Formula, Symmetry, Theory, Result
PtSi3P2, P1, r2SCAN shifted to the HSE06 gap, "589 nm refractive index along an indicatrix axis inclined at 48° to a 4.62; n (λ = 589 nm, E at 26° to b) 5.10; n (λ = 589 nm, E at 26° to c) 5.43"
Na4Y3InO8, R-3m, r2SCAN shifted to the HSE06 gap, n_⊥c (λ = 589 nm) 1.88; refractive index at 589 nm for light polarized along c 1.79